DFT results

crystal	space group	case	theory	remark	result	experiment
InBNP	R3m, no. 160	(11-20)-oriented surface, 8.5 Å thick film	HSE06	-	ionization potential (IP) 5.22 eV	-
Ga2InAlP4	I-42m, no. 121	-	PBEsol	-	volumetric mass density 3.930 g/cm3; average distance from each atom to its closest neighbor 2.383 Å; lattice constant a 5.547 Å; unit-cell parameter c 11.12 Å; In–neighbour distance averaged over the 4 closest atoms 2.521 Å; Al–neighbour distance averaged over the 4 closest atoms 2.360 Å	-
ordered WS1.5Se0.5	P3m1, no. 156	neutral S vacancy (site 3 of 3), vs. pure elements, 24 atoms/cell	r²SCAN+D3(BJ)-ATM+SOC	doubtful: it includes the strain energy of another functional's geometry	E_f 3.52 eV	-
Ga3P2As	I-4m2, no. 119	(100)-oriented surface, 7.7 Å thick film	PW91	doubtful: it includes the strain energy of another functional's geometry	surface energy per unit area 0.67 J/m^2	-
Ga3AlSbAs3	R3m, no. 160	-	PBE	-	mixing energy relative to Al4SbAs3 and Ga4SbAs3 in the P-43m structure 2.344 meV per atom	-
TaTiC2	R-3m, no. 166	(10-10)-oriented surface, 4.5 Å thick film	PBEsol	-	N(E) within ~0.2 eV of EF 0.708 states/eV per atom	-
rutile-type MgF2	-	neutral F vacancy, 24-atom host supercell	revPBE+D3(BJ)	doubtful	total magnetic moment per cell 0.000 μB; largest single-site spin moment (m_max) 0.000 μB	-
Ni2FeMn	Pmmm, no. 47	(110)-oriented surface, 8.3 Å thick film	WC	-	net magnetization 1.98 Bohr magnetons per atom	-
GaP	R-3m, no. 166	(0001)-oriented surface, 18.9 Å thick film	PET-OMat-S (machine-learned potential)	-	surface energy per unit area 1.12 J/m^2	GaP (F-43m): surface energy = 0.94 J/m² ((110) face, fracture energy, fracture experiments)
Ga2Li3	R-3m, no. 166	(0001)-oriented surface, 4.6 Å thick film	PBEsol	-	slab thickness between the outermost nuclei 3.992 Å	-
bcc Fe	Im-3m, no. 229	(111)-oriented surface, 6.5 Å thick film	MACE-MPA-0 (machine-learned potential)	-	surface energy per unit area 2.71 J/m^2	Fe (δ, Im-3m): mean surface energy = 1.91 J/m² (at melting point, in argon, zero creep)
FeNaO2	P41212, no. 92	neutral Li at an interstitial site, 32-atom host supercell	PBEsol	-	max. displacement of host atoms 0.782 Å	-